Calculated properties

C6Hf4MoNb (C2/m); r2SCAN meta-GGA; near-Fermi-level density of states (DOS, window half-width ≈ 0.4 eV) 0.249 states/eV per atom; maximum zone-centre vibrational frequency of the computational cell 701.0 1/cm
GaGePt (F-43m); DFT (PBEsol) (remark: doubtful); near-Fermi-level density of states (DOS, window half-width ≈ 0.4 eV) 0.353 states/eV per atom
Ge2MnPdSr (F222); DFT (PBEsol); near-Fermi-level density of states (DOS, window half-width ≈ 0.4 eV) 0.553 states/eV per atom; spin polarization near the Fermi level 9.84 %; largest local magnetic moment (spin contribution) 3.156 μ_B
Ag4O3 (I41/amd), in the unit cell of Cu4O3; WC; near-Fermi-level density of states (DOS, window half-width ≈ 0.4 eV) 0.394 states/eV per atom
CdPt2Y2 (C2/m); HSE06 hybrid DFT; near-Fermi-level density of states (DOS, window half-width ≈ 0.4 eV) 0.461 states/eV per atom
InLa2NSr (P4/mmm); HSE06 hybrid DFT; near-Fermi-level density of states (DOS, window half-width ≈ 0.4 eV) 0.401 states/eV per atom
TaNbAu3 (Cmcm); HSE06 hybrid DFT; near-Fermi-level density of states (DOS, window half-width ≈ 0.4 eV) 0.528 states/eV per atom; alloy formation enthalpy from the I4/mmm parent compounds Nb2Au3 and Ta2Au3 -4.858 meV per atom
NPY10 (P2/m), biaxial ε∥ = +1%, (001) plane; HISS; near-Fermi-level density of states (DOS, window half-width ≈ 0.4 eV) 1.005 states/eV per atom; energy relative to the unstrained structure 2.458 meV per atom; average of the two in-plane principal stresses (tension taken as positive) 1.252 GPa
Al3V2 (P-1); HISS; near-Fermi-level density of states (DOS, window half-width ≈ 0.4 eV) 0.216 states/eV per atom
GeSi3TaW (P4mm); DFT (PBEsol); near-Fermi-level density of states (DOS, window half-width ≈ 0.4 eV) 0.238 states/eV per atom
BrI3Pd2Te2 (Pm); GAM; near-Fermi-level density of states (DOS, window half-width ≈ 0.4 eV) 0.208 states/eV per atom
Mg2NbO3 (C2/m), on the lattice of Mg2VO3; HSE06 hybrid DFT (remark: doubtful: a missing or small moment may come from starting with too little spin, or none); near-Fermi-level density of states (DOS, window half-width ≈ 0.4 eV) 0.142 states/eV per atom
S5Se3Ta4 (P3m1), in the unit cell of Pd4Se3S5; optB88-vdW; near-Fermi-level density of states (DOS, window half-width ≈ 0.4 eV) 0.684 states/eV per atom
TaMo4 (I4/mmm); r2SCAN+SOC; near-Fermi-level density of states (DOS, window half-width ≈ 0.4 eV) 0.457 states/eV per atom
Al8BaY3 (P3m1); SCAN; near-Fermi-level density of states (DOS, window half-width ≈ 0.4 eV) 0.512 states/eV per atom
Al2GaIn3Sb6 (C2/m); r2SCAN meta-GGA; near-Fermi-level density of states (DOS, window half-width ≈ 0.4 eV) 0.523 states/eV per atom; Voigt–Reuss–Hill shear modulus 20.99 GPa; VRH Young's modulus 56.30 GPa; Poisson's ratio (Hill) 0.341; polycrystalline longitudinal elastic wave velocity vl 3.683 km s⁻¹; aggregate shear-wave velocity VS 1.809 km s⁻¹
Al3As3B4Sb4 (R3m); DFT-LDA; near-Fermi-level density of states (DOS, window half-width ≈ 0.4 eV) 0.121 states/eV per atom
Au4Pt4Rh (I4/mmm); r2SCAN meta-GGA; near-Fermi-level density of states (DOS, window half-width ≈ 0.4 eV) 1.073 states/eV per atom; maximum zone-centre vibrational frequency of the computational cell 173.7 1/cm; alloy formation enthalpy from the I4/mmm parent compounds Pt5Au4 and Rh5Au4 2.642 meV per atom
CaFeO2 (C2/m); MS-B86bl; near-Fermi-level density of states (DOS, window half-width ≈ 0.4 eV) 0.346 states/eV per atom; spin polarization near the Fermi level -63.99 %; largest local magnetic moment (spin contribution) 3.132 μ_B
beta-cobalt aluminide; DFT-LDA; near-Fermi-level density of states (DOS, window half-width ≈ 0.4 eV) 0.473 states/eV per atom
La3YPSbBi2 (Pm); optB88-vdW; near-Fermi-level density of states (DOS, window half-width ≈ 0.4 eV) 0.216 states/eV per atom
SrMgAg2Si2 (C2/m); rev-vdW-DF2; near-Fermi-level density of states (DOS, window half-width ≈ 0.4 eV) 0.403 states/eV per atom
Ga4LuS8Sc (C2/m); HISS; near-Fermi-level density of states (DOS, window half-width ≈ 0.4 eV) 0.239 states/eV per atom
CoMo3 (C2/m); DFT-LDA; near-Fermi-level density of states (DOS, window half-width ≈ 0.4 eV) 1.176 states/eV per atom; spin polarization near the Fermi level -14.31 %; largest local magnetic moment (spin contribution) 0.976 μ_B
GeMgPdSnSr (C2221); DFT (PBEsol); near-Fermi-level density of states (DOS, window half-width ≈ 0.4 eV) 0.406 states/eV per atom; Voigt–Reuss–Hill shear modulus 27.87 GPa; VRH Young's modulus 73.07 GPa; maximum zone-centre vibrational frequency of the computational cell 289.1 1/cm; alloy formation enthalpy from the I-4m2 parent compounds SrMgPdGe2 and SrMgPdSn2 4.153 meV per atom; Poisson's ratio (Hill) 0.311
Au2CuPd6Zn3 (Cmmm); HSE06 hybrid DFT; near-Fermi-level density of states (DOS, window half-width ≈ 0.4 eV) 0.193 states/eV per atom
HfMn2Ta (P4/mmm); r2SCAN meta-GGA; near-Fermi-level density of states (DOS, window half-width ≈ 0.4 eV) 0.734 states/eV per atom; spin polarization near the Fermi level -51.94 %; largest local magnetic moment (spin contribution) 0.545 μ_B
Al8CuTiW2 (P312); r2SCAN meta-GGA; near-Fermi-level density of states (DOS, window half-width ≈ 0.4 eV) 0.509 states/eV per atom
Ti6AlGaC2 (Fm-3m); DFT (PBEsol); near-Fermi-level density of states (DOS, window half-width ≈ 0.4 eV) 0.650 states/eV per atom; Voigt–Reuss–Hill shear modulus 108.0 GPa; VRH Young's modulus 265.9 GPa; maximum zone-centre vibrational frequency of the computational cell 716.4 1/cm; alloy formation enthalpy from the Pm-3m parent compounds Ti3AlC and Ti3GaC 0.702 meV per atom; Poisson's ratio (Hill) 0.231
GaHfZr4 (P4/mmm); DFT (PBEsol); near-Fermi-level density of states (DOS, window half-width ≈ 0.4 eV) 1.137 states/eV per atom; maximum zone-centre vibrational frequency of the computational cell 218.7 1/cm
rock-salt cadmium selenide; r2SCAN meta-GGA (remark: doubtful); near-Fermi-level density of states (DOS, window half-width ≈ 0.4 eV) 0.244 states/eV per atom
HfPt4Se9Te (P3m1), biaxial ε∥ = +1.6%, (0001) plane; DFT-LDA; near-Fermi-level density of states (DOS, window half-width ≈ 0.4 eV) 0.299 states/eV per atom